compound & system & method & remark & result \\
\hline
low quartz (SiO$_2$) & As$_{\mathrm{Si}}$-As$_{\mathrm{Si}}$, charge +1, spin 1/2, about C1 symmetry, nucleus: As with 4 O at 1.71 to 2.00 Å, part of the defect and with the most spin & PBEsol on HSE06 geometries & this charge is never the stable one & quadrupole coupling eQVzz/h of ⁷⁵As -83.2 MHz; net spin on the atom (in its Voronoi cell) 0.350 electrons \\
hydroxylated monoclinic HfO$_2$($\bar{1}$11) with 2.3×10¹⁴ cm⁻² terminal and 2.3×10¹⁴ cm⁻² bridging OH groups & reaction O-H* + O-Hf(MeCp)2(OMe)* → (O)2Hf(MeCp)2* + MeOH (later ligand exchange; following O-H* + Hf(MeCp)2Me(OMe) → O-Hf(MeCp)2(OMe)* + CH4; the grafted Hf is bonded to one O of the surface), A = 1.31 nm² per surface cell & RPBE//r²SCAN+rVV10 & not checked against measurements; other bonds change too & reaction energy (to the separated products) 1.17 eV; reaction energy (to the adsorbed products, before desorption) 1.34 eV; desorption energy of the gaseous product -0.17 eV \\